| Formula | Space group | Theory | Theoretical band gap [eV] | experiment |
|---|---|---|---|---|
| TiO2 | P6222 | DFT-PBE | 3.48 | TiO2 (phase not stated): band gap = 3.0 eV (bulk) |